First-principles data

CCSD(T)//ωB97X-D3(BJ) run on gas-phase ion-pair formation e⁻ + SiCl2(NHtBu) → SiCl(NHtBu)⁺ + Cl⁻ + e⁻ (remark: not checked against measurements) finished: thermochemical threshold energy at 0 K = 7.60 eV
PBE0-D3(BJ)//ωB97X-D3(BJ) run on gas-phase dissociative ionization e⁻ + AlMe2(NC4H8) → AlMe(NC4H8)⁺ + CH3 + 2 e⁻, ligand: pyrrolidino (remark: not checked against measurements) finished: thermochemical threshold energy at 0 K = 9.62 eV
CCSD(T)//ωB97X-D3(BJ) run on gas-phase dissociative electron attachment e⁻ + AlMe2(NEt2) → AlMe(NEt2) + CH3⁻ (remark: not checked against measurements) finished: thermochemical threshold energy at 0 K = 3.52 eV
B2GP-PLYP-D3(BJ)//ωB97X-D3(BJ) run on the gas-phase dissociative ionization e⁻ + ScCl3(NMe3) → ScCl2(NMe3) + Cl⁺ + 2 e⁻ (remark: not checked against measurements) finished: thermochemical threshold energy at 0 K = 18.40 eV
ωB97M-V//ωB97X-D3(BJ) run on the gas-phase dissociative electron attachment e⁻ + NbF5(py) → NbF4(py) + F⁻, py: pyridine (remark: not checked against measurements) finished: thermochemical threshold energy at 0 K = 2.01 eV
CCSD(T)//ωB97X-D3(BJ) run on the gas-phase dissociative electron attachment e⁻ + InH(NMe2)2 → In(NMe2)2⁻ + H (remark: not checked against measurements) finished: thermochemical threshold energy at 0 K = 0.92 eV
CCSD(T)//ωB97X-D3(BJ) run on gas-phase dissociative electron attachment e⁻ + Mo(NtBu)Me → MoMe⁻ + NtBu (remark: not checked against measurements; some of this molecule's thresholds have a large triples correction) finished: thermochemical threshold energy at 0 K = 3.84 eV
B2GP-PLYP-D3(BJ)//ωB97X-D3(BJ) run on dissociative electron attachment to SiF₃N(SiMe3)2 in the gas phase yielding neutral SiF₃ and the N(SiMe3)2⁻ anion, hmds: bis(trimethylsilyl)amido (remark: not checked against measurements) finished: thermochemical threshold energy at 0 K = 2.78 eV
PBE0-D3(BJ)//ωB97X-D3(BJ) run on gas-phase ion-pair formation e⁻ + YEt2(OH) → YEt(OH)⁺ (rearranged) + C2H5⁻ + e⁻ (remark: not checked against measurements) finished: thermochemical threshold energy at 0 K = 8.27 eV
r²SCAN-D4//ωB97X-D3(BJ) run on the gas-phase dissociative electron attachment e⁻ + WO2(NEt2)2 → WO(NEt2)2⁻ + O (remark: not checked against measurements) finished: thermochemical threshold energy at 0 K = 7.20 eV
r²SCAN-D4//ωB97X-D3(BJ) run on the gas-phase dissociative electron attachment e⁻ + NbCl4(OSiMe3) → NbCl3(OSiMe3)⁻ + Cl (remark: not checked against measurements) finished: thermochemical threshold energy at 0 K = 1.65 eV
CCSD(T)//ωB97X-D3(BJ) run on gas-phase dissociative electron attachment e⁻ + PMe2(NEtMe) → PMe2 + NEtMe⁻ (remark: not checked against measurements) finished: thermochemical threshold energy at 0 K = 2.36 eV
r²SCAN-D4//ωB97X-D3(BJ) run on non-attaching electron-impact ion-pair formation WCl₅(py) → WCl₄(py)⁺ + Cl⁻ in the gas phase, py: pyridine (remark: not checked against measurements) finished: thermochemical threshold energy at 0 K = 6.49 eV
PBE0-D3(BJ)//ωB97X-D3(BJ) run on the gas-phase dissociative electron attachment e⁻ + LaH(iPr)2 → La(iPr)2⁻ + H (remark: not checked against measurements) finished: thermochemical threshold energy at 0 K = 2.43 eV
B2GP-PLYP-D3(BJ)//ωB97X-D3(BJ) run on gas-phase dissociative ionization e⁻ + Ti(SiH3)(NMe2)3 → Ti(SiH3)(NMe2)2 + NMe2⁺ (rearranged) + 2 e⁻ (remark: not checked against measurements) finished: thermochemical threshold energy at 0 K = 9.62 eV
B2GP-PLYP-D3(BJ)//ωB97X-D3(BJ) run on gas-phase dissociative ionization e⁻ + Cu(nacnac)(PF3) → Cu(PF3) + nacnac⁺ (rearranged) + 2 e⁻, nacnac: N,N'-dimethyl-2,4-pentanediiminato (remark: not checked against measurements) finished: thermochemical threshold energy at 0 K = 9.21 eV
B2GP-PLYP-D3(BJ)//ωB97X-D3(BJ) run on gas-phase dissociative electron attachment e⁻ + TeMe(NiPr2) → Te(NiPr2)⁻ + CH3 (remark: not checked against measurements) finished: thermochemical threshold energy at 0 K = 0.52 eV
B2GP-PLYP-D3(BJ)//ωB97X-D3(BJ) run on the gas-phase dissociative electron attachment e⁻ + LaH(NEtMe)2 → La(NEtMe)2 + H⁻ (remark: not checked against measurements) finished: thermochemical threshold energy at 0 K = 2.32 eV
r²SCAN-D4//ωB97X-D3(BJ) run on gas-phase dissociative ionization e⁻ + YCl3(NMe3) → YCl3 + NMe3⁺ + 2 e⁻ (remark: not checked against measurements) finished: thermochemical threshold energy at 0 K = 9.17 eV
CCSD(T)//ωB97X-D3(BJ) run on dissociative electron attachment to gas-phase Sb(CF₃)₂ forming CF₃⁻ and Sb(CF₃) (remark: not checked against measurements) finished: thermochemical threshold energy at 0 K = 0.35 eV
B2GP-PLYP-D3(BJ)//ωB97X-D3(BJ) run on gas-phase dissociative electron attachment e⁻ + Mg(EtCp)(OH) → Mg(EtCp)⁻ + OH (remark: not checked against measurements) finished: thermochemical threshold energy at 0 K = 3.67 eV
B2GP-PLYP-D3(BJ)//ωB97X-D3(BJ) run on gas-phase dissociative electron attachment e⁻ + Co(CO)2(NO)(PMe3) → Co(CO)2(PMe3) + NO⁻ (remark: not checked against measurements; spin-contaminated) finished: thermochemical threshold energy at 0 K = 2.12 eV
r²SCAN-D4//ωB97X-D3(BJ) run on gas-phase dissociative ionization e⁻ + MoCl₅(thf) → MoCl₄(thf) + Cl⁺ + 2 e⁻, thf: tetrahydrofuran (remark: not checked against measurements) finished: thermochemical threshold energy at 0 K = 15.13 eV
PBE0-D3(BJ)//ωB97X-D3(BJ) run on gas-phase dissociative ionization e⁻ + Te(NH2)(OtBu) → Te(OtBu)⁺ + NH2 + 2 e⁻ (remark: not checked against measurements) finished: thermochemical threshold energy at 0 K = 10.23 eV